According to RPBE//rev-vdW-DF2, the reaction Ru(acac)2(CO)2(g) + 2 BH3(g) → Ru(s) + 2 BH2OC(CH3)(CHC(CH3)(O))(g) + 1/3 CHCCHCO(g) + 2/3 HCHO(g) + 1/2 O2(g) (acac: acetylacetonate) (remark: this method missed its lab check, putting depositions too far uphill) has an electronic energy change of the reaction, ΔE of -0.30 eV, a thermodynamic driving force as ΔG of reaction at 200 °C, each gas at 1 bar of -0.56 eV, a thermodynamic driving force as ΔG of reaction at 300 °C, each gas at 1 bar of -0.63 eV and a thermodynamic driving force as ΔG of reaction at 400 °C, each gas at 1 bar of -0.71 eV.